Computed values

formula & space group & system & measured & functional & remark & result \\
\hline
hexagonal caesium magnesium chloride & - & -0.75% uniaxial strain along [0001] & - & DFT-LDA & - & electron effective mass 0.34 m₀ \\
Zn3As2S2Cl8 & C2/m, no. 12 & at 4 GPa & - & DFT (PBEsol) & - & crystal density 3.847 g/cm³; mean NN distance 2.331 Å; shortest bond length from Cl to its first coordination sphere 2.292 Å; maximum distance from Cl to its first-shell neighbors 2.815 Å; change in cell volume -25.88 % \\
Hf5C4N & R-3m & +3.6% biaxial strain in the (0001) plane & - & DFT (r2SCAN) & - & out-of-plane strain ε⊥ for the (0001) orientation -1.690 % \\
Y4AsO4Cl & C2/m, no. 12 & - & - & SevenNet-l3i5 (machine-learned potential) & - & Hill-averaged shear modulus GH 29.04 GPa; VRH Young's modulus 76.82 GPa \\
cupric selenide & P4/nmm, no. 129 & -0.75% uniaxial strain along [100] & - & PBE+D3(BJ) & - & density of electronic states g(E) within roughly 0.2 eV on either side of the Fermi level 0.677 states/eV per atom; mean carrier speed at the Fermi energy 4.762 10⁵ m/s; ΔE vs. the undeformed cell 0.257 meV atom⁻¹; σ_uniaxial (tensile > 0) -0.472 GPa \\
B4PAs2Sb & Pmm2 & - & - & DFT (PBE) & - & bulk modulus K 127 GPa \\
LiInSe2 & Pna21 & -3% biaxial strain in the (010) plane & - & PBEsol+D3 & - & harmonic average of the effective mass of holes over crystal directions 0.434 m₀ \\
Na2SrSnO4 & P-6m2, no. 187 & +0.8% uniaxial strain along [0001] & - & GW (G₀W₀@PBE) & - & calculated direct band gap 2.668 eV \\
CoNi4Si10 & I4/m, no. 87 & -1% biaxial strain in the (001) plane & - & DFT (PBEsol) & - & atomic volume 12.7 Å³ per atom \\
SnSi6C7 & R3m, no. 160 & +3% uniaxial strain along [11-20], other dimensions held & - & GFN1-xTB (tight binding) & - & electron effective mass 0.67 m₀ \\
rutile SnO2 & P42/mnm & - & density 6.99 g/cm³ (cassiterite, pure material), a = 4.737, c = 3.185 Å (tetragonal) & DFT (r2SCAN) & - & crystal density 6.869 g/cm³; mean NN distance 2.062 Å; lattice parameter along the a axis 4.766 Å; unit-cell parameter c 3.208 Å; Sn-site bond length averaged over the 6 nearest neighbours 2.067 Å \\
Mg2Cu & Fddd, no. 70 & +2% uniaxial strain along [010], other dimensions held & - & DFT (PBEsol) & - & density of electronic states g(E) within roughly 0.4 eV on either side of the Fermi level 0.347 states/eV per atom; ΔE vs. the undeformed cell 2.180 meV atom⁻¹; σ_uniaxial (tensile > 0) 2.045 GPa \\
MnNiCo2 & P4mm, no. 99 & - & - & PET-OMat-S (machine-learned potential) & without LO-TO splitting & ω_max(Γ) 265 cm^-1 \\
ordered Cd0.75Zn0.25Se & P3m1, no. 156 & - & - & rev-vdW-DF2 & without LO-TO splitting & ω_max(Γ) 205 cm^-1 \\
BaYbPBr & R3m, no. 160 & - & - & DFT (PBE) & - & atomic volume 32.1 Å³ per atom \\
ω-hafnium metal & - & - & - & DFT-LDA & - & density of electronic states g(E) within roughly 0.2 eV on either side of the Fermi level 0.835 states/eV per atom; mean carrier speed at the Fermi energy 3.582 10⁵ m/s \\